Computed values

Within LAK on r2SCAN geometries, an In atom (bonded to 6 O; 3.65 Å from the defect) at an O vacancy (charge +2; the missing O was bonded to 1 In, 1 Ga and 1 Zn; nearest metals Zn at 2.3 Å, In at 2.6 Å, Ga at 2.7 Å, Zn at 3.2 Å and In at 3.4 Å) in amorphous InGaZnO4 (remark: such values missed their lab check, which had only other elements; a learned potential made the glass) is found to have a quadrupole coupling constant C_Q of ¹¹⁵In of -127 MHz.